filled skutterudite NdRu4Sb12: theory against experiment

### Lattice constant a
| source | value | notes |
|---|---|---|
| measured | 9.264 Å | filled skutterudite |
| DFT-PBEsol | 9.261 Å | calculated |